Computed values

formula  theory  VBO (film relative to the substrate) [eV]  CBO (film relative to the substrate) [eV]
hexagonal CaIn2P2(0001) on monoclinic As2Te3(001)  r2SCAN+rVV10 with HSE06 band edges  0.17  0.65
orthorhombic Ta3N5(110) on orthorhombic CaTiO3(010)  r2SCAN+rVV10 with HSE06 band edges  1.84  0.15